Mg2C3 in C2/m; HSE06 hybrid DFT; calculated direct gap Eg,dir: 3.123 eV
Al5P4Sb(010) surface in Cm, 4.0 Å slab; HSE06 hybrid DFT; conduction band minimum below the vacuum level: 3.50 eV
strontium tin telluride SrSn2Te3 in P-3m1, (11-20) face, 11.3 Å slab; DFT (PBEsol); ionization potential (IP): 3.99 eV
intermetallic MgLaSc2Pd4 in R-3m, Hf_Sc, 1 out of 8; optB88-vdW; density of electronic states g(E) within roughly 0.4 eV on either side of the Fermi level: 0.653 states/eV per atom